Calculated properties

La$_3$OsSi$_2$ (Pnma, no. 62) by r2SCAN meta-GGA → shear modulus G 23 GPa, elastic modulus 60 GPa
RbSbTeO$_6$ (P312, no. 149) by G0W0@r2SCAN (with r2SCAN's spin-orbit coupling added) → theoretical G0W0+SOC direct band gap 5.83 eV, theoretical direct QP gap minus fundamental QP gap (G_0W_0, SOC included) 0.13 eV
Sc$_4$PdZn$_3$ (P4/mmm, no. 123) by r2SCAN meta-GGA → formation energy from the elements -0.54 eV atom⁻¹
Sc3Mg2Pd3 (P4mm), spin-orbit: if heavy by anisotropic Eliashberg theory in r2SCAN → anisotropic Eliashberg Tc with the r2SCAN functional (incl. SOC correction, if any) 0.0 K
Ta$_3$SiN (Cmcm, no. 63), (130) surface by r2SCAN meta-GGA → workfunction 3.99 eV
Cu8Al (I4/mmm) by r2SCAN meta-GGA → density 8.43 g/cm3, decomposition energy (negative if stable) 6 meV per atom, E$_{coh}$ 3.95 eV atom⁻¹, DOS at the Fermi level 0.30 per eV per atom
wolframite InTaO$_4$ by perturbation theory (r2SCAN) → ε$_∞$ (AMSET input) 4.5
MgCd$_7$O$_8$ (P3m1, no. 156), temperature: 300 by Boltzmann equation in PET-MAD, on a structure that the potential relaxed and DFT didn't → 4-phonon scattering normalised by total scattering for heat-transporting modes at 300 K (phonon Boltzmann equation, MLFF) 15.0 %, phonon mean-free-path at a normalised accumulated thermal conductivity of 0.5 at 300 K (Peierls–Boltzmann equation, ML interatomic potential) 21.1 nm, lattice thermal conductivity along the a axis at 300 K from the Boltzmann transport equation with a machine learning interatomic potential 4.47 W/m-K, MLIP-BTE κ$_l$ ∥ b at 300 K 4.47 W/m-K, MLIP-based BTE lattice thermal conductivity along c at 300 K 7.62 W/m-K